Formula & Space group & Theory & Result \\
\hline
Ba2FePdO6 & Fm-3m & HSE06 & largest absolute integrated magnetization in any Fe atomic sphere 3.89 μ_B; largest absolute integrated magnetization in any Pd atomic sphere 0.26 μ_B; largest absolute integrated magnetization in any O atomic sphere 0.15 μ_B \\
YRh$_{3}$Si$_{2}$ & No. 191 & r2SCAN & small-sphere absorption in water over the 400–700 nm range 21 μm²/μm³; small-sphere absorption in water over the 700–1350 nm range 3.8 μm²/μm³ \\
Ba$_{6}$Tl$_{5}$ & No. 71 & r2SCAN & worst-axis ρ$_{0λ}$ 112 ×10⁻¹⁶ Ω m²; charge-current spin polarization P$_{j}$ -64 % \\
Hf2TaIr & P4/mmm & r2SCAN & ε$_{2}$ at 0.5 eV excluding the intraband (Drude) term 85; ε$_{2}$ at 0.75 eV excluding the intraband (Drude) term 61; ε$_{2}$ at 1 eV excluding the intraband (Drude) term 42; ε$_{2}$ at 1.25 eV excluding the intraband (Drude) term 33; ε$_{2}$ at 1.5 eV excluding the intraband (Drude) term 28; ε$_{2}$ at 2 eV excluding the intraband (Drude) term 15 \\